Calculated properties

| Crystal | Space group | Functional | Result |
|---|---|---|---|
| tetragonal RuFe4Ta5 | P4/mmm | r2SCAN meta-GGA | second-order elastic constant C11 354 GPa; second-order elastic constant C12 155 GPa; second-order elastic constant C13 159 GPa; second-order elastic constant C33 341 GPa; second-order elastic constant C44 77.6 GPa; second-order elastic constant C66 80.7 GPa |
| YMg2Ga2 | I4/mmm | r2SCAN meta-GGA | mean Y Bader volume 18.4 Å^3; mean Mg Bader volume 7.3 Å^3; mean Ga Bader volume 36.4 Å^3 |
| tetragonal PdRh9Ti2 | P4/mmm | r2SCAN meta-GGA | D(EF) 0.87 per eV per atom |
| P | Pmna | r2SCAN+rVV10 | CIE L* 65; a* value 0.00; b* 0.00; C* 0.00 |